Calculated properties

When NbNiC (Pmma, no. 51) is calculated with DFT-r2SCAN (remark: the magnetic order is undecided), the site magnetic moment (max.) is 0.83 Bohr magnetons, the volume magnetization μ_0M is 0.16 T, the Fermi-level spin polarization magnitude is 37 % and the ferromagnetic stabilization energy relative to the lowest competing magnetic order is 1 meV per magnetic atom. We ran r2SCAN+rVV10 on Y2TaS5 (P-1, no. 2) and found that its site magnetic moment (max.) is 0.28 Bohr magnetons, its volume magnetization μ_0M is 0.00 T and its ferromagnetic stabilization energy relative to the lowest competing magnetic order is -28 meV per magnetic atom.